First-principles data

tetragonal O6 Sr1 Ta2 [P4/mmm, #123], neutral V_Ta defect, 36-atom supercell, elemental reference states; DFT-r2SCAN; formation energy: 16.01 eV
hexagonal As2 Ba3 P1 [P-62m, #189], neutral V_Ba defect (site 1 of 2), 36-atom supercell, elemental reference states; rev-vdW-DF2 (remark: doubtful: it includes the strain energy of another functional's geometry); formation energy: 3.97 eV
TaFe2Sn [Fm-3m], neutral Sn-on-Ta antisite, 32-atom cell, from the pure elements; DFT-r2SCAN (remark: not the ground state); formation energy: 1.77 eV
tetragonal Cu4 In2 Sc1 Ti1 [P4/mmm, #123], neutral V_Sc defect, 32-atom supercell, elemental reference states; SevenNet-l3i5 (machine-learned potential); formation energy: 2.33 eV
Pd5CuGa6 [C2/m], neutral Pd vacancy (site 2 of 3), 36-atom cell, from the pure elements; SevenNet-0 (machine-learned potential) (remark: doubtful: it relaxed to a cell whose proportions differ from the given one's by over 8%); formation energy: 0.94 eV
SrAu3Ge [C2/m], neutral Au-on-Ge antisite, 30-atom cell, from the pure elements; WC (remark: doubtful: it includes the strain energy of another functional's geometry); formation energy: 0.58 eV
trigonal N6 Nb1 Ti4 Zr1 [P3m1, #156], neutral V_N defect (site 3 of 6), 48-atom supercell, elemental reference states; DFT-PBEsol (remark: doubtful: the cells may differ in a second way, such as a distortion that only some of them made, so their differences needn't come from the stated change); formation energy: 2.99 eV
tetragonal Ag1 Cu1 Ge2 La1 [I-4m2, #119], neutral La_i defect, 25-atom supercell, elemental reference states; DFT-PBEsol; formation energy: 4.07 eV
tetragonal S1 Sc1 Zr1 [P4/nmm, #129], neutral Sc_S defect, 24-atom supercell, elemental reference states; DFT-PBEsol; formation energy: 5.18 eV
tetragonal Cu3 La2 Mg1 Zn4 [P-4m2, #115], neutral Cu_Zn defect (site 3 of 3), 30-atom supercell, elemental reference states; DFT (LDA) (remark: doubtful: it includes the strain energy of another functional's geometry); formation energy: 0.33 eV
hexagonal B4 Fe1 Nb1 [P6/mmm, #191], neutral O_i defect, 24-atom supercell, elemental reference states; MS0 (remark: doubtful: it includes the strain energy of another functional's geometry); formation energy: 3.96 eV
hexagonal Al3 Ga2 Pt1 Sc3 [P-62m, #189], neutral Al_i defect, 27-atom supercell, elemental reference states; r²SCAN+SOC (remark: doubtful: it includes the strain energy of another functional's geometry); formation energy: 4.01 eV
Pt2NiCu5 [Pbam], neutral Cu vacancy (site 2 of 3), 32-atom cell, from the pure elements; r²SCAN+rVV10; formation energy: 1.44 eV
orthorhombic Al2 Pt1 Rh1 [Cmmm, #65], neutral V_Al defect, 32-atom supercell, elemental reference states; DFT-r2SCAN; formation energy: 1.83 eV
TiTa3Mo4 [P4/mmm], neutral Ta vacancy (site 1 of 3), 32-atom cell, from the pure elements; r²SCAN+SOC (remark: doubtful: it includes the strain energy of another functional's geometry); formation energy: 4.30 eV
cubic Ir1 Mo1 Ti1 Zr1 [F-43m, #216], neutral H_i defect, 32-atom supercell, elemental reference states; DFT-r2SCAN; formation energy: -0.12 eV
hexagonal As3 Te1 Y4 [P63/mmc, #194], neutral V_As defect (site 1 of 2), 48-atom supercell, elemental reference states; rev-vdW-DF2 (remark: doubtful: it includes the strain energy of another functional's geometry); formation energy: 3.83 eV
Ti3Nb3Al10 [Cmmm], neutral Al vacancy (next to 6 Al, 2 Nb and 4 Ti), 32-atom cell, from the pure elements; DFT-PBEsol; formation energy: 2.55 eV
trigonal Mo1 S2 Te2 Zr1 [P3m1, #156], neutral V_S defect (next to 3 Mo), 24-atom supercell, elemental reference states; r²SCAN-L (remark: doubtful: it includes the strain energy of another functional's geometry); formation energy: 3.28 eV
tetragonal Cu4 La1 Rh2 [I4/mmm, #139], neutral La_Rh defect, 28-atom supercell, elemental reference states; DFT-r2SCAN; formation energy: 0.86 eV
triclinic Al1 As2 In3 Sb2 [P1, #1], neutral V_Sb defect (next to 1 Al and 3 In), 32-atom supercell, elemental reference states; PBEsol+D3 (remark: doubtful: it includes the strain energy of another functional's geometry); formation energy: 2.48 eV
orthorhombic Pd1 Pt1 Si1 [Pnma, #62], neutral V_Pd defect, 24-atom supercell, elemental reference states; rMS-RPBEl (remark: doubtful: it includes the strain energy of another functional's geometry); formation energy: 1.59 eV
MgZrNb2O8 [P2], neutral O vacancy (site 3 of 4), 48-atom cell, from the pure elements; DFT-PBEsol; formation energy: 6.57 eV
SrSnF6 [P312], neutral Li interstitial, 24-atom cell, from the pure elements; DFT-PBEsol; formation energy: -1.34 eV
rhombohedral Cd2 S7 Zn5 [R3m, #160], neutral V_Zn defect (site 1 of 5), 42-atom supercell, elemental reference states; optPBE-vdW (remark: doubtful: it includes the strain energy of another functional's geometry); formation energy: 3.75 eV
monoclinic Au1 La1 S2 [Pc, #7], neutral V_S defect (next to 2 Au), 32-atom supercell, elemental reference states; DFT-HSE06; formation energy: 2.52 eV
monoclinic Ba2 P2 Sc1 [C2/c, #15], neutral V_Ba defect, 30-atom supercell, elemental reference states; PET-OMAD-S (machine-learned potential); formation energy: 0.55 eV
tetragonal Au1 Ca2 Pt4 Sn3 [P-4m2, #115], neutral Ca_Sn defect (5-fold site), 30-atom supercell, elemental reference states; DFT-r2SCAN; formation energy: 0.55 eV
tetragonal Al1 Cu1 V2 [P4/mmm, #123], neutral Al_Cu defect, 32-atom supercell, elemental reference states; DFT-r2SCAN; formation energy: -0.55 eV
orthorhombic Fe1 Ti3 [Cmcm, #63], neutral Fe_i defect, Fe-rich limit, 24-atom supercell; DFT-PBEsol; formation energy: 1.09 eV
monoclinic Sr2CoWO6, neutral V_Co defect, 40-atom supercell, elemental reference states; DFT-HSE06 (remark: doubtful: it includes the strain energy of another functional's geometry); formation energy: 5.20 eV
triclinic Mo3 S6 Te2 Ti1 [P1, #1], neutral Te_i defect, 24-atom supercell, elemental reference states; PET-OMat-S (machine-learned potential) (remark: doubtful: it includes the strain energy of another functional's geometry); formation energy: 3.04 eV